Computed values

* (0001) face of wurtzite-structure ZnO after hydroxylation, carrying 5.6 OH bridges per nm², surface Zn atom (bonded to 3 O, and to O of the adsorbate; 1.5 Å below the adsorbate-free surface's top heavy atom) beside the adsorbed product of the step O-ZnMe* + H2O → O-Zn(OH)* + CH4 (earlier: ZnMe2 binds at O-H and loses Me as CH4), θ = 0.92 nm⁻²: r2SCAN ΔSCF on r2SCAN+rVV10 geometries (remark: its lab check passed, but had no case like this; the slab has an unscreened polarization field; the slab's own field lowers the top's lines by roughly 0.2 eV against the substrate's; its calibration, in a metal, may not carry over; the product may have lower forms) core-level Zn 2p3/2 binding energy (from the vacuum level of the adsorbate-free surface, calibrated to one measured line) 1024.12 eV